DFT results

formula, case, method, optical reflectivity at a wavelength of 589 nm [%], refractive index at 589 nm, extinction coefficient k at 589 nm, refractive index at 193 nm, extinction coefficient k at 193 nm
TiP-type HfAs, +2% biaxial strain parallel to (0001), DFT (r2SCAN), 49.44, 2.630, 2.762, 1.848, 2.344